DFT results

Q: What does HSE06 on r2SCAN geometries give for an In atom (bonded to 5 O at 2.04 to 2.36 Å) in reduced-density amorphous InGaZnO4 (ρ = 4.75 g cm⁻³) (quenched structure 1, no defects) (remark: such values missed their lab check, which had only other elements; a learned potential made the glass)?
A: The quadrupole coupling C_Q of ¹¹⁵In is 271 MHz.

Task: estimate the LAK on r2SCAN geometries result for a Zn atom (neighbours O at 1.93, 1.98, 1.99, 2.30 and 2.37 Å; H at 1.68 Å; nearest metal Zn at 3.00 Å; 1.68 Å from the defect) at interstitial H (charge 0; as H on metal; nearest metals Zn at 1.7 Å, Zn at 2.4 Å, Ga at 2.6 Å, Zn at 2.9 Å and Ga at 3.0 Å) in amorphous gallium zinc oxide with an atomic Ga:Zn ratio of 1:1 (remark: a learned potential made the glass; the isotropic part lacks core polarization; this form is never the stable one in HSE06).
Answer: isotropic ⁶⁷Zn hyperfine coupling -56.9 MHz, principal ⁶⁷Zn hyperfine value (smallest in size) -34.1 MHz, principal ⁶⁷Zn hyperfine value (middle in size) -54.3 MHz and principal ⁶⁷Zn hyperfine value (largest in size) -82.3 MHz

Task: estimate the r2SCAN+rVV10 result for lone Mg atom on a one-layer-thick, defect-free h-BN membrane without a substrate (in its adsorbed configuration) (remark: this method missed its lab check).
Answer: distance from the sheet's mid-plane 3.59 Å

Q: What does r2SCAN+rVV10//rev-vdW-DF2 give for an adlayer of Me-amd on Al-terminated RuAl(100) (1.61 nm² cell, Me-amd: N,N'-dimethylacetamidinate) (remark: not checked against measurements; a forced packing, past saturation)?
A: The mean formation energy per adsorbate (4.3 per nm², against CH4(g), NH3(g) and H2(g)) is 3.66 eV.

Task: estimate the PBE0-D3(BJ)/SMD//B3LYP-D4 result for the wet-etch reaction in which aqueous H2F3⁻ breaks the Si-Si bond of silicon modeled as a Si(SiH3)F2-SiH3 cluster (extra explicit waters: 3, etchant: 1 M, mechanism: associative) (remark: this method missed its lab check; rough, as its top isn't a saddle).
Answer: Gibbs energy barrier at 25 °C (largest rise from the reactants or any minimum reached first) 72.1 kJ/mol and log10 of the Eyring rate per bond in s⁻¹ (25 °C, 1 mol/L of etchant) 0.2

Task: estimate the r2SCAN+rVV10//rev-vdW-DF2 result for CFO(ads) on Rh(211) (remark: the same calculation in rev-vdW-DF2 missed its lab check; the slab's lower magnetic state isn't used).
Answer: formation energy (against H2O(g), CH4(g), HF(g) and H2(g)) 1.38 eV

Task: estimate the ωB97X-D3(BJ) result for gaseous NiS (name: nickel monosulfide).
Answer: Hirshfeld charge on the Ni atom 0.25 e, Hirshfeld charge on the S atom -0.25 e, Hirshfeld spin population on the Ni atom 1.11 and Hirshfeld spin population on the S atom 0.89

Q: What does B2GP-PLYP-D3(BJ)//ωB97X-D3(BJ) give for the gas-phase EI fragmentation pathway RuOF4 + e⁻ → RuF4 + O⁺ + 2e⁻ (remark: not checked against measurements)?
A: The thermochemical threshold energy at 0 K is 17.59 eV.